* GeSb2Se4 (R-3m, rhombohedral), uniaxially strained by -1.5% along [0001]: rVV10 minimum optical phonon frequency ω_min at the Γ point (imaginary modes negative) -28.60 cm-1
* Ga2PAs (P3m1), +0.5% biaxial strain in the (0001) plane: r2SCAN strain energy E_s 0.577 meV/atom, mean in-plane stress σ_∥ (positive = tensile) 0.976 GPa
* ordered Cs0.5Li0.5I (P4/nmm, tetragonal): DD-r2SCANH computed lowest direct band-gap energy E_dir 6.340 eV
* ordered Sc0.5In0.25Al0.25N (R3m, rhombohedral): r2SCAN (remark: without LO-TO splitting) maximum zone-center phonon frequency (no LO-TO splitting) 697 cm-1
* Cs2Rb2NaLi3S4 (Fmm2): HSE06 computed lowest direct band-gap energy E_dir 3.728 eV
* Y2SiMoO8 (I-4, tetragonal), +2.4% isotropic strain within the (001) plane: r2SCAN minimum optical phonon frequency ω_min at the Γ point (imaginary modes negative) 109.7 cm-1, relative permittivity ε_r (electronic contribution, averaged over directions) 4.292, long-wavelength index of refraction (isotropic average) 2.072, optical anisotropy Δn (n_e − n_o) -0.090
* FeGa2S4 (P-42m, tetragonal): optB88-vdW (remark: not the ground state; doubtful: it includes the strain energy of another functional's geometry) E_form -0.70 eV/atom
* AgYTe2 (R3m): r2SCAN+rVV10 E_form -0.82 eV/atom
* ZrPt2S2Te4 (P3m1), +2.25% biaxial strain in the (0001) plane: optB88-vdW computed E_gap 0.00 eV
* Cu2ZnSnS4 (I-4, tetragonal), +3.6% isotropic strain within the (001) plane: HSE06 computed lowest direct band-gap energy E_dir 1.315 eV, strain energy E_s 12.36 meV/atom, mean in-plane stress σ_∥ (positive = tensile) 2.639 GPa
* cubic antiperovskite Ca3SnO, biaxially strained by +1.5% in the (111) plane, cell otherwise fixed: HSE06 computed E_gap 0.43 eV
* CaCN2 (P63/mmc, hexagonal): PBEsol minimum optical phonon frequency ω_min at the Γ point (imaginary modes negative) 39.49 cm-1
* BaCuInSn (R3m, rhombohedral): TM D(E) averaged from about 0.2 eV below to about 0.2 eV above E_F 0.531 states/eV per atom, avg. Fermi velocity v_F 3.874 10⁵ m/s
* SrAlGa4 (P6/mmm, hexagonal): PBEsol directionally averaged bare plasma frequency 6.780 eV, bare in-plane plasma frequency ω_p,ab 7.697 eV, Drude ħω_p (c-axis component) 4.409 eV, product of resistivity and electron mean free path, averaged over directions 11.37 10⁻¹⁶ Ω m², basal-plane resistivity scaling figure of merit (ρ_0λ) 9.270 10⁻¹⁶ Ω m², ρλ product along [001] 20.79 10⁻¹⁶ Ω m²
* Li2HgSnTe4 (I-42m, tetragonal): PBEsol minimum optical phonon frequency ω_min at the Γ point (imaginary modes negative) 29.26 cm-1, κ_L,c(300 K) 0.831 W/(m K), mean phonon thermal conductivity κ_ph at 300 K, excluding phonon-isotope scattering 1.348 W/(m K)
* AgCuZnSnSe4 (I-4, tetragonal): r2SCAN minimum optical phonon frequency ω_min at the Γ point (imaginary modes negative) 41.15 cm-1